Simulation summary

Task: estimate the DFT-PBEsol result for a neutral oxygen vacancy (VO) (next to 2 W) in tungstia [P4/nmm, #129] (32 atoms per supercell).
Answer: mean outward NN displacement Δr around the defect 0.159 Å and maximum host-atom displacement 0.170 Å

Q: What does DFT-PBEsol give for a (11-20) slab of In<sub>3</sub>As<sub>2</sub>Sb [P3m1, #156] (8.8 Å slab)?
A: The electron affinity is 4.03 eV.

Task: estimate the PET-OMAD-S (machine-learned potential) result for B1 zirconium(IV) carbide.
Answer: ΔH<sub>f</sub> -0.94 eV atom⁻¹
In experiments on it, the formation enthalpy is -48.5 kcal/mol (298 K).

Q: What does PET-OMat-S (machine-learned potential) give for Ni<sub>2</sub>GeSi [Pmn2<sub>1</sub>, #31] (remark: without LO-TO splitting)?
A: The ω<sub>max</sub>(Γ) is 384 cm^-1.

Q: What does revTPSS give for W substituting for Nb in NbP [I41md] (1 in 18) (remark: doubtful: it includes the strain energy of another functional's geometry)?
A: The energy of substitution is 1.10 eV.

Task: estimate the DFT-PBEsol result for silver tantalate [R-3c, #167].
Answer: lattice parameter a 5.482 Å, lattice parameter c 13.83 Å, D<sub>calc</sub> 9.323 g/cc, nearest-neighbor distance averaged over all atoms 2.068 Å and shortest nearest-neighbor distance 1.994 Å
Experiment gives AgTaO3 (perovskite type) a density of 9.244 g/cm³ (X-ray cell volume).

Q: What does DFT (LDA) give for a cobalt-for-nickel substitution (CoNi) (16-fold site) in ZrNi<sub>5</sub> [F-43m, #216] (1/20 substitution) (remark: doubtful)?
A: The density of states within about 0.4 eV of the Fermi energy is 1.105 states/eV per atom, the spin polarisation in the vicinity of the Fermi level is -22.44 % and the cell spin magnetic moment is 3.13 μB.

Q: What does r2SCAN+rVV10 give for a 2D slab of Sn<sub>2</sub>Ge<sub>2</sub>Te<sub>3</sub>Se?
A: The E<sub>mix</sub> (reference: SnGeSe<sub>2</sub> and SnGeTe<sub>2</sub> sheets of the same type) is 20.38 meV/atom.

Task: estimate the DFT-r2SCAN result for Al<sub>3</sub>GaAs<sub>4</sub> [P-43m, #215].
Answer: maximum phonon frequency at Γ (simulation cell) 381.2 cm^-1

Task: estimate the DFT (LDA) result for a neutral In vacancy in InAs [P3m1] (36-atom cell) (remark: doubtful: the moment doesn't fit the electron count, so bands are partly filled on this k-mesh).
Answer: cell spin magnetic moment 0.871 μB and maximum atom-resolved spin moment 0.095 μB

Task: estimate the DFT-PBEsol result for a 2D slab of boron nitride [P-6m2, #187] (2-layer slab).
Answer: electron band mass 0.50 m_0

Q: What does DFT-r2SCAN give for a cadmium-for-indium substitution (CdIn) (site 2 of 2) in Ag<sub>3</sub>Cu<sub>3</sub>In<sub>2</sub> [Pmm2, #25] (25% Cd doping)?
A: The density of states within about 0.4 eV of the Fermi energy is 0.284 states/eV per atom.

Q: What does DFT-PBEsol give for a (100) slab of PdNi<sub>5</sub> [C2/m, #12] (7.5 Å slab)?
A: The density of states within about 0.2 eV of the Fermi energy is 1.711 states/eV per atom, the spin polarisation in the vicinity of the Fermi level is -82.37 % and the maximum atom-resolved spin moment is 0.811 μB.

Task: estimate the DFT (LDA) result for a neutral Sb vacancy (site 2 of 2) in Bi2Sb2Se3Te3 [Cm] (30-atom cell, from the pure elements) (remark: doubtful: it includes the strain energy of another functional's geometry).
Answer: E<sub>form</sub> 2.60 eV

Q: What does WC give for a (11-20) surface slab of AlBAs<sub>2</sub> (thickness ≈ 9 Å, indexed as {110} in the underlying cubic cell, P substituted for the outermost As)?
A: The E<sub>vac</sub> − E<sub>VBM</sub> is 5.04 eV.

Task: estimate the DFT-PBEsol result for a scandium-for-barium substitution (ScBa) in barium ferroniobate [P4/mmm, #123] (1/6 substitution) (remark: not the ground state).
Answer: lattice parameter a 3.973 Å, lattice parameter c 8.226 Å, average distance from the dopant site to its 12 nearest neighbors 2.696 Å and relative change in volume per atom -0.368 %